Computed values

Li2AuSi [F-43m, no. 216]; r²SCAN+SOC; volume 13.7 Å³/atom
NbPt2 [Cmcm, no. 63]; SevenNet-0 (machine-learned potential); bulk modulus 191 GPa
Ca3Ni2O5 [Immm, no. 71]; rigid-ion Morse (force field) (remark: doubtful: it relaxed to a cell whose proportions differ from the given one's by over 8%); lowest optical phonon at the zone centre (negative if imaginary) -128.3 cm⁻¹
AlBN2 [Cm, no. 8], +1% biaxial strain in the (100) plane; HSE; theoretical band gap 4.09 eV
WCo3Al2 [P4/mmm, no. 123], +1.5% biaxial strain in the (001) plane, other dimensions held; GGA-PBEsol; lowest optical phonon at the zone centre (negative if imaginary) 121.2 cm⁻¹
Co2Ge2Si [P-3m1]; HSE; density of states within about 0.2 eV of the Fermi level 0.261 states/eV per atom
Pb3Sn2SeTe4 [I4mm, no. 107], at 3 GPa; optB86b-vdW; volume 30.6 Å³/atom
HfNi6Sb [P4/mmm, no. 123]; r²SCAN; density 10.77 g/cm³; mean distance to the nearest neighbour 2.606 Å; lattice constant a 3.702 Å; lattice constant c 7.345 Å; mean distance from the Sb site to its 12 nearest neighbours 2.609 Å